Formula  Space group  System  Method  Remark  Result
BN  F-43m  O on N's site, charge 0, spin 1/2, about Td symmetry, nucleus: B with 4 N at 1.56 to 1.58 Å, 2.49 Å from the atom with the most spin, mean of 12 alike  DD-PBE0 on HSE06 geometries  this charge is never the stable one; may not be the lowest state of this charge; not fully relaxed; the cell is far too small for this state  a_iso(¹¹B) 0.41 MHz; axial part b of the boron-11 hyperfine tensor (where A∥ = a + 2b) 0.34 MHz; ¹¹B nuclear quadrupole coupling eQV_zz/h 0.28 MHz; Voronoi spin population of the atom 0.008 electrons
diamond cubic elemental silicon  -  B substitutional adjacent to a S substitutional (B(Si)–S(Si)), charge 0, spin 1/2, about C3v symmetry, nucleus: B with 3 Si at 2.02 Å, part of the defect and with the most spin  PBEsol on HSE06 geometries  probably depends on the cell's size  a_iso(¹¹B) 19.6 MHz; axial part b of the boron-11 hyperfine tensor (where A∥ = a + 2b) 8.88 MHz; ¹¹B nuclear quadrupole coupling eQV_zz/h 3.24 MHz; Voronoi spin population of the atom 0.173 electrons
α-quartz silicon(IV) oxide  P3₂21  As at the Si position adjacent to B at the Si position (As(Si)–B(Si)), charge -1, spin 1/2, about C1 symmetry, nucleus: B with 4 O at 1.45 to 1.49 Å, part of the defect, 2.9 Å from the atom with the most spin  r2SCAN on HSE06 geometries  this charge is never the stable one; in a test radical the isotropic part was over 25% off the all-electron value  a_iso(¹¹B) -8.77 MHz; axial part b of the boron-11 hyperfine tensor (where A∥ = a + 2b) 1.73 MHz
4H-SiC  P63mc  B on C's site, 4H polytype, charge +1, spin 1, on the quasi-cubic site of C, about Cs symmetry, nucleus: B with 4 Si at 1.93 to 2.01 Å, part of the defect and with the most spin  DD-PBE0 on HSE06 geometries  the ground state is unsure  a_iso(¹¹B) 5.27 MHz; axial part b of the boron-11 hyperfine tensor (where A∥ = a + 2b) -9.54 MHz; ¹¹B nuclear quadrupole coupling eQV_zz/h -1.75 MHz; Voronoi spin population of the atom 0.524 electrons